DFT results

compound; space group; functional; remark; relative energy E_rel vs. the CsCl-type polymorph [meV atom⁻¹]
Al1 Ni1; Pmmn, #59; MS-PBEl; doubtful: it includes the strain energy of another functional's geometry; 76.93